Compound & Symmetry & Case & Method & Result \\
\hline
W3SeS5 & #36 & (001)-oriented surface & r²SCAN+rVV10 & surface formation energy 0.19 J m⁻² \\
ScTi3Sn7SbO16 & P1 & - & r²SCAN & V/N 15.6 Å³/atom \\